Simulation summary

At the rev-vdW-DF2 level, cyclic CCH2CH2CHCHCH2CH2CH adsorbed on the Ru(0001) surface shows a minimum adsorbate–surface C–Ru distance of 2.03 Å, a minimum adsorbate–surface H–Ru distance of 1.86 Å, a maximum C–C bond distance in the adsorbate of 1.54 Å and a longest intra-adsorbate C-H bond length of 1.18 Å.